DFT results

compound & symmetry & system & method & remark & result \\
\hline
Zn-Ag compound ZnAg$_5$ & P4/mmm & - & r²SCAN & - & intrinsic resistivity at 300 K 3 μΩ cm \\
InB$_4$N$_3$P$_2$ & Cm & - & r²SCAN & - & density of states within about 0.2 eV of the Fermi energy 0.156 states/eV per atom \\
Sr-Ca-Zn-Ga compound SrCaZnGa & F$\bar{4}$3m & - & LDA & doubtful & mean Fermi speed 5.485 10⁵ m/s \\
Ga2SeS & P3m1 & - & BEEF-vdW & - & minimum optical phonon frequency ω$_{min}$ at the Γ point (imaginary modes negative) 12.01 cm⁻¹ \\
LaPd4Zn & Cmmm & -4.5% biaxial strain in the (100) plane, other dimensions held & r²SCAN & - & minimum optical phonon frequency ω$_{min}$ at the Γ point (imaginary modes negative) 49.64 cm⁻¹ \\
Y-Ru compound YRu & Pm$\bar{3}$m & - & PBEsol & - & ΔH$_f$ -0.2 eV/atom \\
Sr$_2$InSbO$_6$ & C2/m & - & TASK & - & electron effective mass m* 0.37 m0 \\
pyrite-type GeN$_2$ & Pa$\bar{3}$ & +1% biaxial strain in the (001) plane & r²SCAN+D3(BJ) & - & computed minimum vertical band gap 3.339 eV \\
cesium actinium selenide (CsAcSe$_2$) & R$\bar{3}$m & - & r²SCAN & - & cell length a 4.628 Å; lattice parameter c 25.24 Å; ρ 5.509 g cm⁻³; average distance from each atom to its closest neighbor 3.282 Å; avg. distance from Se to its 3 NNs 3.144 Å \\
AgBC4P3N & R3m & - & PBEsol & - & electron effective mass m* 1.78 m0 \\
BeZn5Te6 & P3m1 & - & HSE06 & - & atomic volume 28 A^3/atom \\
magnesium lead tin sulfide (MgPb$_3$Sn$_2$S$_6$) & P3m1 & on the lattice of MgPb3Sn2Se6 & r²SCAN+SOC & - & computed VBM–CBM gap 1.0 eV \\
francium silver mercury sulfide (FrAgHgS$_2$) & I$\bar{4}$m2 & - & PBEsol+SOC & doubtful: the gap is so narrow that the bands may be inverted & hole conductivity effective mass (directional harmonic mean) 0.272 m0 \\
MgB$_2$SeS$_3$ & Cm & - & HSE06 & - & atomic volume 18 A^3/atom \\
strontium tin oxide (SrSnO$_3$) & Cmcm & - & PBEsol & - & shear modulus (VRH average) 73.95 GPa; E$_{VRH}$ 187.8 GPa; Poisson's ratio (Voigt–Reuss–Hill average) 0.270; isotropic aggregate V$_P$ 6.060 km/s; transverse elastic wave velocity in the polycrystal 3.402 km/s \\
NiPtAl2 & P4/mmm & - & PBEsol+DMFT & - & largest screened d-shell local moment in the paramagnetic phase 0.062 μB; largest instantaneous d-electron local moment 0.948 μB; quasi-particle mass in units of the bare band mass 1.130 \\
nickel platinum silver oxide (NiPtAg$_2$O$_4$) & P2/m & - & r²SCAN & - & computed VBM–CBM gap 0.5 eV \\
strontium bismuth oxide (Sr$_2$Bi$_2$O$_7$) & Imma & - & r²SCAN+D3(BJ)+SOC & - & atomic volume 15 A^3/atom \\
magnesium platinum palladium silicide (MgPtPdSi) & F$\bar{4}$3m & - & PBEsol & - & atomic volume 14 A^3/atom \\
Ta-V-W compound TaV$_5$W$_2$ & I4/mmm & - & PET-MAD-S 1.6 (machine-learned potential) & - & atomic volume 15 A^3/atom \\
magnesium yttrium carbide (MgY$_3$C) & Pm$\bar{3}$m & - & PBEsol & - & direction-averaged resistivity scaling figure of merit (ρ$_{0λ}$) 12.89 10⁻¹⁶ Ω m²; Poisson's ratio (Voigt–Reuss–Hill average) 0.283; isotropic aggregate V$_P$ 5.250 km/s; transverse elastic wave velocity in the polycrystal 2.887 km/s; Debye temperature derived from elastic moduli 332.3 K \\
strontium copper chloride (SrCuCl$_4$) & I4/mcm & - & SevenNet-l3i5 (machine-learned potential) & not the ground state & atomic volume 26 A^3/atom \\
SrMg$_4$S$_2$O$_3$ & Cm & - & r²SCAN & doubtful: the cell and its end members may not have kept one structure & excess enthalpy over a mechanical mixture of C2/m SrMg$_4$S$_5$ and C2/m SrMg$_4$O$_5$ 102.4 meV per atom \\
CdMg3S2Te2 & Pm & - & HSE06 & - & minimum optical phonon frequency ω$_{min}$ at the Γ point (imaginary modes negative) 43.90 cm⁻¹ \\